{"formula": "Mg2AgZn", "sg": "Fm-3m", "case": "(110) surface, 11.7 Å film", "xc": "r²SCAN", "workfunction [eV]": 4.07}
{"formula": "orthorhombic Si4TiV", "sg": "Amm2, orthorhombic", "case": "(010) facet, slab thickness = 6.9 Å", "xc": "PBEsol", "workfunction [eV]": 4.55}
{"formula": "C40 NbSi2", "sg": "P6222, hexagonal", "case": "(0001) facet, slab thickness = 10.9 Å", "xc": "PBEsol", "workfunction [eV]": 4.13, "lab value": "NbSi2 (P6222): work function 4.2 eV"}
{"formula": "monoclinic GeSiTaTi", "sg": "Cm, monoclinic", "case": "(010) facet, slab thickness = 3.6 Å", "xc": "PBE", "workfunction [eV]": 3.99}
{"formula": "AgCdLi2", "case": "slab cut parallel to the (100) plane, ~11 Å thick ({110} of the parent cubic lattice)", "xc": "PBEsol", "workfunction [eV]": 3.77}
{"formula": "orthorhombic Si2TiZr", "sg": "Pmn21, orthorhombic", "case": "(100) facet, slab thickness = 5.6 Å", "xc": "LDA", "workfunction [eV]": 4.11}
{"formula": "CoNiGeSi", "sg": "P21/m", "case": "(010) surface, 6.5 Å film", "xc": "PBE", "workfunction [eV]": 4.39}
{"formula": "orthorhombic Bi2Ca", "sg": "Cmcm, orthorhombic", "case": "(110) facet, slab thickness = 9.1 Å", "xc": "PBEsol", "workfunction [eV]": 2.76}
{"formula": "Cl6Cs2W", "case": "slab cut parallel to the (110) plane, approx. thickness 7 Å, F instead of the outermost Cl", "xc": "rev-vdW-DF2", "workfunction [eV]": 3.50}
{"formula": "HfC", "case": "(001) film, about 12 Å thick, with Zr for the outermost Hf", "xc": "PBEsol", "workfunction [eV]": 4.05}
{"formula": "C", "case": "free-standing 2D crystal", "xc": "HSE06", "remark": "doubtful", "workfunction [eV]": 4.27}
{"formula": "clinocervantite (O2Sb)", "case": "(100) facet, slab thickness = 8.7 Å", "xc": "rSCAN", "workfunction [eV]": 5.41}
{"formula": "CoB", "sg": "Pnma", "case": "(001) surface, 5.8 Å film", "xc": "PBEsol", "workfunction [eV]": 5.18}
{"formula": "orthorhombic CN2NbZr2", "sg": "Imm2, orthorhombic", "case": "(010) facet, slab thickness = 4.5 Å", "xc": "PBEsol", "workfunction [eV]": 2.80}
{"formula": "tetragonal C2TiZr", "sg": "P4/mmm, tetragonal", "case": "(110) facet, slab thickness = 6.8 Å", "xc": "PW91", "workfunction [eV]": 3.85}
{"formula": "rhombohedral NiPd", "sg": "R-3m, rhombohedral", "case": "(10-10) facet, slab thickness = 4.6 Å", "xc": "LDA", "workfunction [eV]": 5.34}
{"formula": "PdSn", "case": "(010) film, about 8 Å thick, with Ag for the outermost Pd", "xc": "PBE", "workfunction [eV]": 4.25}
{"formula": "orthorhombic Ag2Mg", "sg": "Cmcm, orthorhombic", "case": "(001) facet, slab thickness = 7.1 Å", "xc": "PBE", "remark": "doubtful: the k-mesh, or the interpolation on it, may be too coarse", "workfunction [eV]": 4.25}
{"formula": "orthorhombic AlAsTi", "sg": "Fdd2, orthorhombic", "case": "(010) facet, slab thickness = 11.1 Å", "xc": "PW91", "workfunction [eV]": 3.87}
{"formula": "NbO", "case": "slab cut parallel to the (110) plane, roughly 8 angstroms thick", "xc": "PBE", "workfunction [eV]": 3.41}
{"formula": "tetragonal CoFe2Mn", "sg": "P4mm, tetragonal", "case": "(110) facet, slab thickness = 6.0 Å", "xc": "r²SCAN", "workfunction [eV]": 4.68}
{"formula": "LT-GePtTi", "case": "(110) facet, slab thickness = 8.4 Å", "xc": "r²SCAN", "workfunction [eV]": 4.29}
{"formula": "monoclinic HfSe2Te2Zr", "sg": "P2/m, monoclinic", "case": "free-standing 2D crystal, layer count 1", "xc": "PBEsol", "workfunction [eV]": 4.98}
{"formula": "Pt", "sg": "Fm-3m", "case": "(001) surface, 4.0 Å film", "xc": "r²SCAN", "workfunction [eV]": 5.83, "lab value": "Pt (Fm-3m): work function 5.32 eV (Richardson plot, thermionic emission)"}